Simulation summary

Calculations on the gas-phase dissociative ionization e⁻ + TiCpMe2 → TiCpMe + CH3⁺ + 2 e⁻ with B2GP-PLYP-D3(BJ)//ωB97X-D3(BJ) (remark: not checked against measurements) yield a 0 K thermochemical threshold energy of 12.25 eV.
With HSE06-D3//r2SCAN+rVV10, we obtain for HNMe2 adsorbed on Si(111), with one Cl on each top Si atom (coverage 0.87 per nm², intact) (remark: not checked against measurements) an E_ads (negative for stable adsorption) of -0.26 eV.
Calculations on an O atom (bonded to 1 In, 1 Ga and 1 Zn; 3.21 Å from the defect) at an O vacancy holding two H (charge +2; as one H on metal and a hydroxyl; the missing O was bonded to 2 In and 2 Zn; nearest metals In at 1.9 Å, In at 2.1 Å, Zn at 2.4 Å, Zn at 3.1 Å and Ga at 3.6 Å) in a-InGaZnO4 at a low density of 5.53 g/cm³ with r²SCAN (remark: such values missed their lab check; a learned potential made the glass; the sign means little, as η is near 1) yield a ¹⁷O quadrupolar coupling constant C_Q of -3.66 MHz and an EFG tensor asymmetry of 0.96.
With DD-PBE0, we obtain for N on O's site in amorphous In-Ga-Zn oxide (In:Ga:Zn = 4:1:1) (at an O site originally bonded to Ga at 2.07 Å, In at 2.18 Å, In at 2.19 Å, In at 2.20 Å) (remark: a learned potential made the glass; not checked against measurements, and a related check on crystals missed; a single hole may be bound too weakly; one site in one model) an effective electron correlation energy (U) of 0.19 eV.